AuCo4Sc in F-43m by TASK → total magnetic moment per atom 1.1 μB per atom